Simulation summary

compound  space group  theory  volume [Å³/atom]
PuSbO$_6$H$_2$  P$\bar{1}$, #2  DFT-r2SCAN  11.1
MnCuCs$_2$Cl$_6$  P4/nmm, #129  r²SCAN+U+rVV10  25.6
Pt$_2$BaGeSi  P4/nmm, #129  DFT-r2SCAN  20.1
Rh$_2$ErSi$_2$  I4/mmm, #139  DFT-r2SCAN  16.0
Sn$_2$Ca$_6$NSe  Fm$\bar{3}$m, #225  r²SCAN+rVV10  27.0
ZnIr$_3$Ca$_2$Si$_4$  P$\bar{4}$m2, #115  DFT-r2SCAN  16.9
LiCO$_2$Br  Pmmn, #59  r²SCAN+rVV10  17.2
AlPt$_4$Y  Cmmm, #65  DFT-r2SCAN  17.5
GaInLi$_2$Te$_4$  I$\bar{4}$, #82  r²SCAN+rVV10  31.1
BaLiKBr$_4$  P2$_1$/m, #11  r²SCAN+rVV10  31.3
MnYKS$_3$  Cmcm, #63  r²SCAN+rVV10  24.5
Ca2Sb2O2Se3  C2/m  DFT-r2SCAN  22.1
MnZr$_2$Si$_2$  P4/mbm, #127  DFT-r2SCAN  17.1
AlGaCu$_2$  Pmmn, #59  DFT-r2SCAN  13.1
RhDyBa$_3$O$_6$  R$\bar{3}$c, #167  DFT-r2SCAN  16.1
Fe$_3$CrSb$_2$P$_6$O$_{24}$  R3, #146  r²SCAN+U  13.1
SnSc$_5$Ge$_2$  I4/mcm, #140  DFT-r2SCAN  21.4
CuMg$_3$Ca$_2$  P6$_3$/mmc, #194  DFT-r2SCAN  25.0
CdCu$_2$Yb$_5$  I4/mcm, #140  DFT-r2SCAN  25.9
Sn$_3$Mg$_2$Sc  Cmmm, #65  DFT-r2SCAN  22.9
Ca$_3$Ba$_5$  P4/mmm, #123  DFT-r2SCAN  58.0
TbIrSi3  I4mm  DFT-r2SCAN  17.1
CdPbAg$_2$Cl$_6$  R$\bar{3}$, #148  r²SCAN+rVV10  26.1
Cs2MgCd2Te4  C2/m  r²SCAN+rVV10  36.0
FeMgAs$_2$O$_7$  P2$_1$/c, #14  r²SCAN+U  12.3
Zn$_8$HfSc$_2$  C2/m, #12  DFT-r2SCAN  16.1
RbGeVI$_6$  P312, #149  r²SCAN+U+rVV10  41.8
C$_{11}$H$_{12}$F$_2$O$_4$  C2, #5  r²SCAN+rVV10  8.7
AuO$_2$F$_4$  P$\bar{1}$, #2  r²SCAN+rVV10  14.3
SnAs$_2$  Pa$\bar{3}$, #205  r²SCAN+rVV10  23.8
EuCa$_3$Sb$_2$O  I4mm, #107  r²SCAN+rVV10  25.9
ZnAuPtMn  I$\bar{4}$m2, #119  DFT-r2SCAN  15.3